Calculated properties

crystal; symmetry; system; method; remark; CBM effective mass [m₀]; expt.
tetragonal ordered Mg2Ge0.5Si0.5O4; I-4; -; r2SCAN; -; 0.39; -
Ba3ZrTi2O9; Pmm2; +2.25% shear strain between [100] and [010]; r2SCAN; doubtful: the cell may not be fully relaxed; 0.81; -
hexagonal tungsten disulphide (WS2); P63/mmc; +1.5% uniaxial strain along [1-100], other dimensions held; LDA; doubtful; 0.52; -
monoclinic ordered Hf0.5Zr0.5O2; Pc; -; r2SCAN; doubtful; 1.97; -
hexagonal silver(I) chloride (AgCl); P63mc; -; PBE; -; 0.30; AgCl (Fm-3m): electron mass = 0.43 m_e
tetragonal sodium tetrafluoroaurate (NaAuF4); I4/mcm; -; PBE+D3(BJ); doubtful; 2.30; -
BaSrTi2O6; Pmm2; +2.4% uniaxial strain along [001]; SCAN; -; 0.75; -
trigonal Sn3S5Se; P3m1; -; LDA; -; 0.34; -
monoclinic ordered Sn0.5Si0.5O2; P2; -4.5% uniaxial strain along [010], other dimensions held; PBEsol; -; 0.44; -
Sn3BrI5; P3m1; -; r2SCAN+rVV10; -; 0.46; -
monoclinic Cs2PNO6; Pm; -1% biaxial strain in the (100) plane; PBEsol; -; 1.05; -
trigonal Lu2YSc3O9; P3m1; +3% biaxial strain in the (0001) plane, other dimensions held; PBEsol; -; 1.43; -
Na2Zn2CSe; P4mm; -1.2% uniaxial strain along [001]; PBEsol; -; 0.12; -
cubic pyrochlore calcium pyrotantalate; -; -; PBEsol; -; 0.69; -
orthorhombic Y3BiO4Se2; Amm2; +1% biaxial strain in the (010) plane; PBE; -; 0.96; -
tetragonal ordered TlCl0.8I0.2; P4/mmm; -; WC; doubtful; 0.28; -